* aqueous [YBr(H$_{2}$O)$_{7}$]²⁺ ion, square-antiprismatic geometry, singlet state: B3LYP-D4/C-PCM with no outer waters length of the Y–Br bond 2.918 Å, d$_{min}$(Y–OH2) 2.388 Å, largest Y–O$_{w}$ bond distance 2.431 Å